Q: What does r²SCAN give for CuAu-ordered GaAlN₂(112) surface (outermost layer GaAlN₂, subsurface GaAlN₂)?
A: The γ_surf is 2.28 J/m^2.

Task: estimate the r²SCAN result for a neutral Ta vacancy in TaNiGe (space group Pnma) (Ta-rich).
Answer: formation energy E_f 1.93 eV